Computed values

1. HfO4Zr (Pc), complex formed by an oxygen self-interstitial and tantalum at the hafnium position, polar orthorhombic phase, Hf and Zr in alternate (001) planes, charge -1, atom: Ta with 8 O at 1.96 to 2.29 Å, part of the defect: r2SCAN ΔSCF (remark: such values missed their lab check, which had only other elements; the frozen core may make Ta's shifts 10 to 20% too large) core-level Ta 4f binding-energy shift (relative to Ta on Hf's site at charge +1) -0.51 eV, initial-state part of the Ta 4f shift (relative to Ta on Hf's site at charge +1) -0.44 eV, final-state (screening) part of the Ta 4f shift (relative to Ta on Hf's site at charge +1) -0.07 eV
2. TaN(001)–amorphous HfO2–TaN(001) junction with O added at an areal density of 4.8 nm⁻², Ta atom (bonded to 1 O at 2.07 Å, 5 N at 2.16 to 2.33 Å and 1 Ta at 2.84 Å; bonded to the added O; 1.7 Å into the electrode from the electrode's outer plane) at interstitial O (3.2 Å into the electrode from the electrode's outer plane) in a stack: r2SCAN ΔSCF (remark: atoms' shifts narrowly missed their lab check; one small model of the interface; the stack has a lower, rebuilt form; includes a wider rearrangement of the stack) core-level Ta 4f binding-energy shift (relative to the same atom without the defect) -0.72 eV